Calculated properties

Q: What does PBEsol on r2SCAN+rVV10 geometries give for RP-structured Ca5Zr4O13 (stress-free, space group Cmc21, the ideal Ruddlesden-Popper cell's axes a ≤ b) (remark: not checked against measurements)?
A: The mean Z*_aa(Ca) is 2.40 e, the average Born dynamical charge of Ca along b is 2.40 e, the average dynamical effective charge of calcium in the c direction is 2.43 e, the mean Z*_aa(Zr) is 5.79 e, the average Born dynamical charge of Zr along b is 5.79 e and the average dynamical effective charge of zirconium in the c direction is 5.45 e.

Task: estimate the PBEsol on r2SCAN+rVV10 geometries result for perovskite-phase CaTiO3 with 1 bismuth and 1 sodium co-substituted for calcium in every 8 formula units (lowest arrangement found, stress-free, space group Pm, pseudocubic axes a ≤ b ≤ c) (remark: not checked against measurements).
Answer: mean Z*_aa(Ca) 2.45 e, average Born dynamical charge of Ca along b 2.43 e, average dynamical effective charge of calcium in the c direction 2.55 e, mean Z*_aa(Bi) 4.78 e, average Born dynamical charge of Bi along b 5.09 e and average dynamical effective charge of bismuth in the c direction 4.49 e